compound	theory	energy relative to the P2/c phase [meV/atom]
fergusonite yttrium orthoniobate	PBEsol	-0.28